Compound, System, Functional, Remark, Result
"ZrCl4 adsorbed on fluorinated bixbyite Y2O3(111), with 3.1 bridging F per nm²", "coverage 0.52 per nm², intact", rev-vdW-DF2//r²SCAN+rVV10, "not checked against measurements; partly dissociated, with a bond stretched by over 18%; at best metastable, as a reacted form is lower in r2SCAN+rVV10", binding energy to the surface (negative if bound) -2.67 eV
C2H4 on 4H-SiC(0001) terminated by one H atom per surface Si atom, "molecular adsorption, coverage 1.02 nm⁻²", r²SCAN+rVV10, not checked against measurements, binding energy to the surface (negative if bound) -0.14 eV
CH4 on Al-terminated RuAl(100) with a preadsorbed CH3 density of 5.6 × 10¹⁴ cm⁻², cell cross-section 1.07 nm^2, r²SCAN+rVV10//rev-vdW-DF2, the same calculation in rev-vdW-DF2 missed its lab check on clean surfaces, ΔE_ads (negative for stable adsorption) -0.16 eV; weakening of adsorption relative to the clean surface (positive if weaker) -0.03 eV
"iPrOH adsorbed on fluorinated β-Ga2O3(010), with 2.9 terminal F and 8.7 bridging F per nm²", "molecular adsorption, coverage 0.73 nm⁻²", ωB97M-V//r²SCAN+rVV10, "not checked against measurements; the surface is metastable, as it has a lower form; a bond of the surface opens", binding energy to the surface (negative if bound) -1.95 eV
SiH3 adsorbate on the clean (110) surface of tungsten, "molecular adsorption, coverage 0.88 nm⁻²", r²SCAN+rVV10, "this method missed its lab check; partly dissociated, with a bond stretched by over 18%", binding energy to the surface (negative if bound) -4.33 eV
H atom adsorbed on bare AlN(10-10), 1.08/nm² coverage, HSE06-D3//r²SCAN+rVV10, not checked against measurements, binding energy to the surface (negative if bound) -2.54 eV; adsorption energy with respect to 1/2 H2(g) -0.28 eV
AlMe3 adsorbed on α-cristobalite SiO2(101) with 4.9 Cl per nm², "coverage 0.61 per nm², intact", r²SCAN+rVV10, "not checked against measurements; counts from the monomer, though the vapour can be largely dimers; at best metastable, as a reacted form is lower in r2SCAN+rVV10", binding energy to the surface (negative if bound) -0.41 eV
"SiF4 adsorbed on Si(111), with one CH3 on each top Si atom", "coverage 0.87 per nm², intact", rev-vdW-DF2//r²SCAN+rVV10, not checked against measurements, binding energy to the surface (negative if bound) -0.16 eV
AlBr3 on hydroxylated α-Al2O3(0001) with 15.3 bridging OH per nm², "molecular adsorption, coverage 0.73 nm⁻²", RPBE-D3//r²SCAN+rVV10, "not checked against measurements; counts from the monomer, though the vapour can be largely dimers", binding energy to the surface (negative if bound) -2.56 eV
atomic F adsorbate on a free-standing single layer of WSe2, 0.66/nm² coverage, HSE06-D3//r²SCAN+rVV10, not checked against measurements, binding energy to the surface (negative if bound) -1.27 eV; adsorption energy with respect to 1/2 F2(g) -0.49 eV
"acetylacetone (enol) adsorbed on chlorinated rutile TiO2(110), with 2.6 terminal Cl and 2.6 bridging Cl per nm²", "coverage 0.87 per nm², intact", ωB97M-V//r²SCAN+rVV10, not checked against measurements; depends on the slab's thickness, binding energy to the surface (negative if bound) -1.71 eV
SiCl4 adsorbed on bare Al(111), "coverage 0.91 per nm², intact", vdW-DF2, "the same calculation in r2SCAN+rVV10 missed its lab check; at best metastable, as a reacted form is lower in r2SCAN+rVV10", binding energy to the surface (negative if bound) -0.38 eV
F adatom on Mo(110) precovered with 8.9 C atoms per nm², cell cross-section 1.12 nm^2, RPBE//rev-vdW-DF2, the same calculation in rev-vdW-DF2 missed its lab check on clean surfaces; the surface itself rearranges; the layer rearranges into a lower form than its reference; the layer has a lower arrangement that the search missed; may include a further rebuilding of the surface, ΔE_ads (negative for stable adsorption) -5.52 eV; weakening of adsorption relative to the clean surface (positive if weaker) -0.90 eV
HfCp(NMe2)3 adsorbed on bare monoclinic HfO2(-111), "molecular adsorption, coverage 0.76 nm⁻²", HSE06-D3//r²SCAN+rVV10, not checked against measurements, binding energy to the surface (negative if bound) -3.21 eV
N2(ads) on N-precovered Rh(111) with an N areal density of 6.0 × 10^14 cm⁻², cell cross-section 1.01 nm^2, RPBE//rev-vdW-DF2, the same calculation in rev-vdW-DF2 missed its lab check on clean surfaces; the layer has a lower arrangement that the search missed, ΔE_ads (negative for stable adsorption) -0.08 eV; weakening of adsorption relative to the clean surface (positive if weaker) 0.13 eV
"H2S on an initially clean, non-crystalline InGaZnO4 surface", "molecular adsorption, coverage 0.86 nm⁻²", rev-vdW-DF2//r²SCAN+rVV10, "not checked against measurements; one small patch, and a learned potential made the glass; at best metastable, as a reacted form is lower in r2SCAN+rVV10", binding energy to the surface (negative if bound) -0.78 eV
Al(N(CH3)2)(CH3)2 adsorbed on Al/Sc-terminated Al3Sc(111), -, rev-vdW-DF2, this method missed its lab check, "ΔE_ads (negative for stable adsorption) -1.65 eV; ΔE_form (ref. Al(s), CH4(g), NH3(g), H2(g)) 1.19 eV"
CO2 adsorbed on Ir(111) precovered with 9.7 O per nm², 1.03 nm² cell, rev-vdW-DF2, this method missed its lab check on clean surfaces; the search may have missed a lower arrangement of the layer, ΔE_ads (negative for stable adsorption) -0.21 eV; weakening of adsorption relative to the clean surface (positive if weaker) -0.04 eV
Si-terminated MoSi2(10-11) slab (hexagonal bulk structure) with CH3Br adsorbed, -, r²SCAN+rVV10//rev-vdW-DF2, the same calculation in rev-vdW-DF2 missed its lab check, "ΔE_ads (negative for stable adsorption) -0.43 eV; formation energy relative to CH4(g), HBr(g) and H2(g) 0.42 eV"
"NH3 adsorbed on bare Ge(100), with buckled dimers (p(2×2))", "coverage 0.78 per nm², intact", HSE06-D3//r²SCAN+rVV10, the same calculation in r2SCAN+rVV10 missed its lab check, binding energy to the surface (negative if bound) -1.20 eV
"CH4 on mixed F/NH-terminated β-Si3N4(0001), 6.0 F and 6.0 NH per nm²", "molecular adsorption, coverage 0.67 nm⁻²", RPBE-D3//r²SCAN+rVV10, not checked against measurements, binding energy to the surface (negative if bound) -0.18 eV
CH3NHCHCH2 on Ni(111), -, r²SCAN+rVV10//rev-vdW-DF2, the same calculation in rev-vdW-DF2 missed its lab check, "ΔE_ads (negative for stable adsorption) -1.71 eV; formation energy relative to CH4(g), NH3(g) and H2(g) 2.34 eV"
"N,N'-diisopropylacetamidine adsorbed on bare Cu(111)", "molecular adsorption, coverage 0.67 nm⁻²", vdW-DF2, the same calculation in r2SCAN+rVV10 missed its lab check, binding energy to the surface (negative if bound) -0.34 eV
"GaMe3 adsorbed on fluorinated rutile SnO2(110), with 4.7 terminal F and 4.7 bridging F per nm²", "coverage 0.78 per nm², intact", rev-vdW-DF2//r²SCAN+rVV10, "not checked against measurements; partly dissociated, with a bond stretched by over 18%; the gap nearly closes, so it's sensitive to the cell and method; depends on the slab's thickness; at best metastable, as a reacted form is lower in r2SCAN+rVV10", binding energy to the surface (negative if bound) -1.21 eV
atomic Cl adsorbed on Ni/Si-terminated NiSi(010) (axes b < a < c), -, RPBE//rev-vdW-DF2, the same calculation in rev-vdW-DF2 missed its lab check, ΔE_ads (negative for stable adsorption) -3.18 eV; formation energy relative to HCl(g) and H2(g) -0.98 eV
H2O on the silicon-terminated (021) surface of C49-phase TiSi2 (lattice parameters a < c < b), -, r²SCAN+rVV10//rev-vdW-DF2, the same calculation in rev-vdW-DF2 missed its lab check, ΔE_ads (negative for stable adsorption) -0.45 eV
Ru(EtCp)(dmpd) adsorbed on Ru(10-15), "dmpd: 2,4-dimethylpentadienyl", rev-vdW-DF2, this method missed its lab check, "ΔE_ads (negative for stable adsorption) -4.12 eV; formation energy relative to Ru(s), CH4(g) and H2(g) 10.01 eV"
"AsH3(ads) on bare cubic-phase TaN(100), distorted", "molecular adsorption, coverage 0.65 nm⁻²", r²SCAN+rVV10, "this method missed its lab check; the thin slab distorts; the surface is metastable, as it has a lower form; at best metastable, as a reacted form is lower in r2SCAN+rVV10", binding energy to the surface (negative if bound) -0.78 eV
"atomic O adsorbed on Si0.5Ge0.5(100)-(2×1), with one H on each dimer atom", 0.82/nm² coverage, ωB97M-V//r²SCAN+rVV10, not checked against measurements; one random arrangement of the alloy; a bond of the surface opens, binding energy to the surface (negative if bound) -6.48 eV; adsorption energy with respect to 1/2 O2(g) -3.80 eV
clean GaN(10-10) with adsorbed C2H6, "molecular adsorption, coverage 1.01 nm⁻²", r²SCAN+rVV10, not checked against measurements, binding energy to the surface (negative if bound) -0.42 eV
cyclo[CH2CH2CH2CH2CHCH]* on Co(0001), -, rev-vdW-DF2, this method missed its lab check, ΔE_ads (negative for stable adsorption) -1.08 eV; formation energy relative to CH4(g) and H2(g) 4.15 eV
"pyridine adsorbed on a free monolayer of MoS2, with one top S in 16 missing", "molecular adsorption, coverage 0.72 nm⁻²", RPBE-D3//r²SCAN+rVV10, not checked against measurements, binding energy to the surface (negative if bound) -0.50 eV